Simulation summary

Compound & Case & Functional & Remark & Spin-up minus spin-down s-electron count in the atomic PAW sphere [electrons] & Atomic p spin population (PAW sphere) [electrons] & Local d spin magnetization in the PAW sphere [electrons] \\
\hline
InGaZnO4 in a low-density amorphous state at 5.53 g/cm³ & In atom (neighbours O at 2.14, 2.19, 2.19, 2.23, 2.32 and 2.33 Å; nearest metal Zn at 3.04 Å; 4.88 Å from the defect) at an O vacancy (charge +1; the missing O was bonded to 3 In; nearest metals In at 1.9 Å, In at 2.0 Å, In at 2.6 Å, Ga at 2.9 Å and In at 3.1 Å) & LAK on r2SCAN geometries & a learned potential made the glass; this form is never the stable one in HSE06 & 0.003 & 0.001 & 0.001 \\